monoclinic ordered In0.25Al0.75P0.5Sb0.5 (Cm), biaxially strained by -2% in the (001) plane by HSE06 -> maximum first-shell bond length around aluminum 2.679 angstrom, out-of-plane strain normal to (001) 1.635 %
orthorhombic Al2In2NP3 (Amm2), biaxially strained by -1.5% in the (001) plane by r²SCAN -> maximum first-shell bond length around aluminum 1.940 angstrom, out-of-plane strain normal to (001) 1.733 %
orthorhombic ordered In0.75Al0.25P0.75As0.25 (Amm2), biaxially strained by +1.2% in the (010) plane by r²SCAN -> maximum first-shell bond length around aluminum 2.514 angstrom, out-of-plane strain normal to (010) -0.762 %
orthorhombic Ga2AlNAs2 (Imm2), under uniaxial strain of +0.75% in the [100] direction by r²SCAN -> maximum first-shell bond length around aluminum 2.027 angstrom, mean transverse strain ε_trans -0.205 %
GaAl3N3P (Amm2) by r²SCAN -> maximum first-shell bond length around aluminum 2.026 angstrom
triclinic ordered InAl0.5Ga0.5BN3 (P1), under an applied pressure of 1.5 GPa by r²SCAN -> maximum first-shell bond length around aluminum 1.955 angstrom, dilatation ΔV/V -0.943 %
orthorhombic AlB4N5 (Imm2) by r²SCAN -> maximum first-shell bond length around aluminum 1.830 angstrom
monoclinic ordered In0.5Al0.5S0.5Te0.5 (Pm), biaxially strained by +0.5% in the (001) plane by PBEsol -> maximum first-shell bond length around aluminum 2.716 angstrom, out-of-plane strain normal to (001) -0.226 %